First-principles data

## In11Ti5 in #99, Ge atom occupying an In lattice site (Ge(In)) (site 6 of 7), site fraction 1/22
OFR2 results
density of states within about 0.4 eV of the Fermi level: 0.549 states/eV per atom

## CaZrFe4Si4 in P4/mmm, Ge substituting for Si (5-fold site), 1 in 16
PBEsol results
remark: doubtful: the cells may be in different spin or electronic states, so their differences needn't come from the stated change
density of states within about 0.4 eV of the Fermi level: 0.908 states/eV per atom
spin polarisation near the Fermi level: -2.84 %
net spin moment of the cell: 0.897 μB
largest spin moment on one atom: 0.693 μB